Simulation summary

[r²SCAN] tetragonal LaYRh4Si4 (P4/mmm): density of states within about 0.4 eV of the Fermi energy = 0.445 states/eV per atom
[GGA-PBEsol] BaAu3Ge (P4/nmm): density of states within about 0.4 eV of the Fermi energy = 0.378 states/eV per atom
[rVV10] tetragonal Ta2Se (P4/nmm), Y_Ta (14-fold site), 1 out of 16: density of states within about 0.4 eV of the Fermi energy = 0.595 states/eV per atom
[optPBE-vdW] trigonal La3GeS2 (P-3m1), Si_Ge, 1 out of 4: density of states within about 0.4 eV of the Fermi energy = 0.548 states/eV per atom
[HSE06] cubic Ba2ScSnO6 (Fm-3m), neutral Sn_i, 30-atom supercell: density of states within about 0.4 eV of the Fermi energy = 0.051 states/eV per atom
[r²SCAN+SOC] tetragonal Ir3Cu (P4/mmm), neutral Ir_Cu, 32-atom supercell: density of states within about 0.4 eV of the Fermi energy = 0.838 states/eV per atom
[r²SCAN] D022 titanium trialuminide (I4/mmm), Hg_Al (site 1 of 2), 1 out of 27: density of states within about 0.4 eV of the Fermi energy = 0.456 states/eV per atom
[r²SCAN+rVV10] cubic Hf4Co7Ge6 (Im-3m), In_Hf, 1 out of 8: density of states within about 0.4 eV of the Fermi energy = 0.467 states/eV per atom
[GGA-PBEsol] trigonal V3MnGa2C2 (P3m1), neutral Va_C (next to 6 V), 32-atom supercell: density of states within about 0.4 eV of the Fermi energy = 0.761 states/eV per atom, spin polarization near EF = 10.90 %, largest atomic spin magnetic moment = 1.363 μ_B
[optB88-vdW] monoclinic Sc3CoRh2Pt6 (C2/m): density of states within about 0.4 eV of the Fermi energy = 0.855 states/eV per atom, spin polarization near EF = -14.21 %, largest atomic spin magnetic moment = 1.334 μ_B
[HSE06] monoclinic Ge7Si4C3 (Cm): density of states within about 0.4 eV of the Fermi energy = 0.043 states/eV per atom
[r²SCAN+SOC] orthorhombic Sr2Pt3AgGe4 (C222), In_Ge (site 3 of 3), 1 out of 12: density of states within about 0.4 eV of the Fermi energy = 0.418 states/eV per atom
[r²SCAN-L] Hf5TaC4N2 (P-3m1): density of states within about 0.4 eV of the Fermi energy = 0.188 states/eV per atom
[r²SCAN] monoclinic MoRuRhCo (Pm): density of states within about 0.4 eV of the Fermi energy = 0.741 states/eV per atom
[LDA] Y3PdAl5 (P31m), neutral Y-on-Al antisite (9-fold site), 27-atom cell: density of states within about 0.4 eV of the Fermi energy = 0.488 states/eV per atom
[optPBE-vdW] Heusler ScPd2In (Fm-3m), Au_Pd, 1 out of 16: density of states within about 0.4 eV of the Fermi energy = 0.547 states/eV per atom